Compound; Functional; Remark; Optical relative permittivity ε_opt; Static dielectric constant ε0
amorphous Hf67Y19Zr14 oxynitride with 47% N; r2SCAN+rVV10; a learned potential made the glass; 5.76; 24.7
amorphous Ti88Ta12 oxide; r2SCAN+rVV10; a learned potential made the glass; 5.49; 31.4
amorphous Sb33Ge5Te62; r2SCAN+rVV10; a learned potential made the glass; 19.8; 52.8
amorphous Ge35As5Se60; r2SCAN+rVV10; a learned potential made the glass; 7.26; 11.1
amorphous Si₀.₅₃Y₀.₃Al₀.₁₇Ox; r2SCAN+rVV10; a learned potential made the glass; 2.79; 8.23
amorphous Zr-Y-O-N (cation ratio Zr:Y = 54:46, N/(N+O) = 0.05); r2SCAN+rVV10; a learned potential made the glass; 4.39; 20.9
amorphous La52Al48 oxynitride with 18% N; r2SCAN+rVV10; a learned potential made the glass; 3.96; 18.5
amorphous SnAlInZnOx (Sn:Al:In:Zn = 79:7:7:7); r2SCAN+rVV10; a learned potential made the glass; 4.22; 15.1
amorphous InZnAlOx (In:Zn:Al = 81:12:7); r2SCAN+rVV10; a learned potential made the glass; 4.40; 16.3
amorphous Si68Ca20B12 oxynitride with 60% N; r2SCAN+rVV10; a learned potential made the glass; 3.38; 8.99
amorphous Ge56Ti44 oxide; r2SCAN+rVV10; a learned potential made the glass; 3.64; 11.0
amorphous Si–N–O–H (30 at.% Si, 17 at.% N, 10 at.% O and 43 at.% H, density 2.040 g/cm³); r2SCAN+rVV10; a learned potential made the glass; 3.38; 5.67
amorphous B44N41H8C7 at 2.928 g/cm³; r2SCAN+rVV10; "a learned potential made the glass; the glass is under strong stress"; 5.17; 8.34
amorphous Zn71Ga15W14 oxide; r2SCAN+rVV10; a learned potential made the glass; 4.01; 13.8
amorphous hafnium tellurium oxide (Te/(Hf+Te) = 0.3); r2SCAN+rVV10; a learned potential made the glass; 4.34; 19.0
amorphous Ti₀.₆₅Al₀.₃₅Ox; r2SCAN+rVV10; a learned potential made the glass; 4.56; 20.3